Computed values

compound  space group  system  method  nearest-neighbour Zr–As distance, charge state +1 [Å]  distance of the Zr atom from the lattice site, charge +1 [Å]
cubic ordered In₀.₇₅Al₀.₂₅As  P4̄3m  indium-site zirconium, ordered phase of the alloy  DD-RSH-CAM  2.60  0.02